Simulation summary

With ωB97M-V/C-PCM//B3LYP-D4, we obtain for the wet-etch step in which HF in water breaks the Zr-O bond of the ZrO2 cluster model Zr(OH)F2-OZr(OH)3 (explicit solvation by 3 further H2O, 1 mol dm⁻³ etchant, mechanism in which the metal first coordinates the new ligand) (remark: this method missed its lab check; includes the metal's uptake of water; the metal may hold too few waters; forms with a further bridge, which can be much lower, were left out) a G_rel of the reactant complex (RC) at 25 °C, with the infinitely separated reactants set to zero of -120.6 kJ/mol, a relative Gibbs energy of TS1 (Zr-F bond forming and H transfer, 25 °C, separated reactants taken as zero) of -114.0 kJ/mol, a Gibbs free energy of the first intermediate (bond intact, new non-water ligand on the metal) relative to the separated reactants at 25 °C of -198.2 kJ/mol, a TS2 free energy referenced to the free reactants (H-transfer step, T = 25 °C) of -145.8 kJ/mol, a G(INT2) − G(separated reactants) at 25 °C (bond intact, new non-aqua ligand on the metal) of -196.7 kJ/mol and a free energy of the third transition state (Zr-O bond breaking) with respect to the isolated reactants at 25 °C of -133.3 kJ/mol.
Calculations on the aqueous cleavage of the In-O bond of In(OH)2(H2O)-OZn(OH)(H2O)2 (a cluster model of an oxide of In, Ga, Zn or Sn, such as IGZO or ITO) by H3PO4 (3 further explicit waters, etchant at 1 mol/L, a path on which the metal first binds the new group) with r2SCAN-D4/SMD//B3LYP-D4 (remark: this method missed its lab check; includes the metal's uptake of water; the metal may hold too few waters; forms with a further bridge, which can be much lower, were left out) yield a G_rel of the reactant complex (RC) at 25 °C, with the infinitely separated reactants set to zero of -81.1 kJ/mol, a ΔG‡(TS1) vs. separated reactants (In–O formation, 25 °C) of -64.1 kJ/mol, a ΔG(INT) relative to isolated reactants (bond unbroken, new metal-bound group other than H₂O, T = 25 °C) of -98.6 kJ/mol, a free-energy change from the separated reactants to the second transition state (In–O bond scission accompanied by hydrogen transfer) at 25 °C of -71.5 kJ/mol and a free energy of the product complex with respect to the isolated reactants at 25 °C of -82.7 kJ/mol.